Calculated properties

optB86b-vdW gives a ZrSSe (S-Zr-Se from the bottom) on GaSe bilayer in AbbA AcB stacking (stacking listed bottom to top, anions in uppercase, layers strained to a common in-plane lattice constant) (remark: not checked against measurements; sensitive to the choice of valence shells) an energy with respect to the AbbA BaC stacking configuration of 59.39 meV per unit cell and an interlayer separation measured between the facing planes of atoms of 3.628 Å.